First-principles data

crystal	space group	system	functional	remark	calculated widest gap near the Fermi level [eV]	calculated gap between filled and empty levels [eV]
monoclinic Ga3In3Sc2N8	No. 8	neutral V_Sc center (site 2 of 2), 32-atom cell	optB88-vdW	doubtful: the cell, or its vacuum, may be too small for this result	0.495	0.280
monoclinic SnCdGeO5	No. 15	neutral V_O center (site 1 of 3), 32-atom cell	GGA-PBEsol	-	1.380	1.380